Computed values

We ran PBEsol on the perovskite compound PbTiO3 ((001) film at +3% biaxial strain, space group Pmc21) (remark: not checked against measurements; functionals give different space groups) and found that its lowest optical phonon frequency at q = 0 (20-atom cell, no non-analytic correction) is 27 cm^-1 and its highest long-wavelength optical phonon frequency (20-atom cell, no longitudinal-transverse splitting) is 789 cm^-1.
We ran PBEsol on anatase TiO2 with 1 Y for Ti and 1 F for O in 16 formula units (lowest arrangement found, stress-free, space group Pm) (remark: not checked against measurements) and found that its lowest optical phonon frequency at q = 0 (48-atom cell, no non-analytic correction) is 59 cm^-1 and its highest long-wavelength optical phonon frequency (48-atom cell, no longitudinal-transverse splitting) is 823 cm^-1.
When the 8-formula-unit SrTiO3 perovskite supercell with 1 Zn substituted for Ti and 2 La for Sr (most stable configuration found, fully relaxed cell, P1 symmetry) is calculated with PBEsol (remark: not checked against measurements), the lowest optical phonon frequency at q = 0 (40-atom cell, no non-analytic correction) is 51 cm^-1 and the highest long-wavelength optical phonon frequency (40-atom cell, no longitudinal-transverse splitting) is 796 cm^-1.
We ran PBEsol on Ga-doped rutile TiO2 with 2 Ga replacing Ti and 1 O vacancy per 8 formula units (most energetically favorable configuration examined, (101) film epitaxially constrained to the SnO2 lattice, symmetry P1) (remark: not checked against measurements; for one orientation of the dopants) and found that its lowest optical phonon frequency at q = 0 (23-atom cell, no non-analytic correction) is 86 cm^-1 and its highest long-wavelength optical phonon frequency (23-atom cell, no longitudinal-transverse splitting) is 812 cm^-1.